MoF3 adsorbed on Mo(110) by optB88-vdW//rev-vdW-DF2 (remark: the same calculation in rev-vdW-DF2 missed its lab check; some starts fell apart, so it may be short-lived) -> adsorption energy ΔE$_{ads}$ (exothermic negative) -4.26 eV, energy of formation from Mo(s), HF(g) and H$_2$(g) -3.09 eV
AlH2F adsorbed on Ru(0001) by optB88-vdW//rev-vdW-DF2 (remark: the same calculation in rev-vdW-DF2 missed its lab check) -> adsorption energy ΔE$_{ads}$ (exothermic negative) -3.36 eV, energy of formation from Al(s), HF(g) and H$_2$(g) -4.03 eV
Hf(MeCp)2Me(OMe) adsorbed on α-cristobalite SiO2(101) with 2.4 OSiMe3 and 2.4 OH per nm², associative (non-dissociative) adsorption at 0.61 nm⁻² by RPBE-D3//r2SCAN+rVV10 (remark: not checked against measurements; one of several forms of this termination) -> adsorbate binding energy E$_b$ (more negative = stronger binding) -0.76 eV
AlCl3 adsorbed on Ge(100)-(2×1), with one OH and one H on each dimer, and every OH on the same side of the row, coverage 0.78 per nm², intact by ωB97M-V//r2SCAN+rVV10 (remark: not checked against measurements; counts from the monomer, though the vapour can be largely dimers) -> adsorbate binding energy E$_b$ (more negative = stronger binding) -2.42 eV
H$_2$ adsorbed on the Al/Ir-terminated IrAl(110) surface by rev-vdW-DF2 (remark: this method missed its lab check) -> adsorption energy ΔE$_{ads}$ (exothermic negative) -0.04 eV
SiMe3F adsorbed on fluorinated monoclinic HfO2(-111), with 18.3 F per nm², coverage 0.76 per nm², intact by r2SCAN+rVV10 (remark: not checked against measurements; the surface is metastable, as it has a lower form; a bond of the surface opens) -> adsorbate binding energy E$_b$ (more negative = stronger binding) -1.13 eV
HCl adsorbed on the clean Co(0001) surface, associative (non-dissociative) adsorption at 1.19 nm⁻² by rev-vdW-DF2 (remark: the same calculation in r2SCAN+rVV10 missed its lab check; at best metastable, as a reacted form is lower in r2SCAN+rVV10) -> adsorbate binding energy E$_b$ (more negative = stronger binding) -0.22 eV
HF on am-Al$_2$O$_3$ with a surface OH concentration of 7.2×10¹⁴ cm⁻², associative (non-dissociative) adsorption at 0.90 nm⁻² by RPA+rSE@PBEsol//r2SCAN+rVV10 (remark: not checked against measurements; one small patch, and a learned potential made the glass; the surface is metastable, as it has a lower form; at best metastable, as a reacted form is lower in r2SCAN+rVV10) -> adsorbate binding energy E$_b$ (more negative = stronger binding) -0.86 eV
octafluorocyclobutane adsorbed on bare RuAl(110), associative (non-dissociative) adsorption at 1.00 nm⁻² by vdW-DF2 (remark: the same calculation in r2SCAN+rVV10 missed its lab check) -> adsorbate binding energy E$_b$ (more negative = stronger binding) -0.30 eV
HNEtMe adsorbed on Si(100)-(2×1), with one Cl on each dimer atom, associative (non-dissociative) adsorption at 0.85 nm⁻² by HSE06-D3//r2SCAN+rVV10 (remark: not checked against measurements) -> adsorbate binding energy E$_b$ (more negative = stronger binding) -0.31 eV
EtOH adsorbed on β-Si3N4(0001) with 6.0 NH2 and 6.0 NH per nm², associative (non-dissociative) adsorption at 0.67 nm⁻² by r2SCAN+rVV10 (remark: not checked against measurements) -> adsorbate binding energy E$_b$ (more negative = stronger binding) -0.57 eV
SiMeCl3 adsorbed on bare NiSi(010), in the setting Pnma, whose b is the shortest axis, associative (non-dissociative) adsorption at 0.89 nm⁻² by rev-vdW-DF2 (remark: not checked against measurements; may include a relaxation of the slab itself; the thin slab distorts; the surface is metastable, as it has a lower form; at best metastable, as a reacted form is lower in r2SCAN+rVV10) -> adsorbate binding energy E$_b$ (more negative = stronger binding) -1.18 eV
CH$_3$OH adsorbed on the Ir(111) surface precovered with 3.9 × 10^14 F atoms/cm², surface cell area 1.03 nm² by RPBE//rev-vdW-DF2 (remark: the same calculation in rev-vdW-DF2 missed its lab check on clean surfaces) -> adsorption energy ΔE$_{ads}$ (exothermic negative) -0.70 eV, adsorption energy difference from the bare surface (positive if weaker) -0.66 eV
thiophene adsorbed on 4H-SiC(0001), with one OH on each top Si atom, associative (non-dissociative) adsorption at 1.02 nm⁻² by r2SCAN+rVV10 (remark: not checked against measurements; an idealized termination) -> adsorbate binding energy E$_b$ (more negative = stronger binding) -0.42 eV
substrate-free MoS$_2$ monolayer with sulfur vacancies on 1/16 of its top-face S sites and adsorbed NH$_2$, associative (non-dissociative) adsorption at 0.72 nm⁻² by rev-vdW-DF2//r2SCAN+rVV10 (remark: not checked against measurements) -> adsorbate binding energy E$_b$ (more negative = stronger binding) -3.14 eV
Si$_2$Cl$_6$ + clean bixbyite Y$_2$O$_3$(111) system, associative (non-dissociative) adsorption at 0.52 nm⁻² by RPBE-D3//r2SCAN+rVV10 (remark: not checked against measurements; at best metastable, as a reacted form is lower in r2SCAN+rVV10) -> adsorbate binding energy E$_b$ (more negative = stronger binding) -1.81 eV
atomic Cl adsorbed on bare C54-TiSi2(001), coverage 0.64 per nm² by r2SCAN+rVV10 (remark: not checked against measurements; the clean slab may have lower forms; the thin slab distorts; the surface is metastable, as it has a lower form; a bond of the surface opens) -> adsorbate binding energy E$_b$ (more negative = stronger binding) -4.22 eV, adsorption energy relative to ½ Cl$_2$ -2.91 eV
SiH$_2$F$_2$ on Si-terminated Mo$_3$Si(110) by rev-vdW-DF2 (remark: this method missed its lab check) -> adsorption energy ΔE$_{ads}$ (exothermic negative) -1.46 eV, ΔE$_{form}$ with HF, SiH$_4$ and H$_2$ gases as the energy reference -3.93 eV